Simulation summary

Pt3SO5 [R3] by r2SCAN+D3(BJ) (remark: doubtful) => mixing enthalpy with respect to P-3m1 PtO2 and P-3m1 PtS2 37.03 meV/atom